Ca$_{2}$LiZn$_{3}$Al$_{4}$ (P$\bar{4}$m2, no. 115) / MACE-MPA-0 (machine-learned potential) / bulk modulus: 49 GPa
TiCoGe (Pnma, no. 62) / AM05 / density of states within about 0.4 eV of the Fermi level: 0.770 states/eV per atom
ScMgAg$_{2}$Au$_{3}$ (C2, no. 5) / r2SCAN meta-GGA / density: 11.27 g/cm³ / mean distance to the nearest neighbour: 2.765 Å / lattice constant a: 5.339 Å / lattice constant b: 9.879 Å / lattice constant c: 5.501 Å / β of the conventional cell: 117.2 °
BaNiF$_{6}$ (R$\bar{3}$m, no. 166) / r2SCAN-L (remark: doubtful) / electron effective mass: 2.24 m_e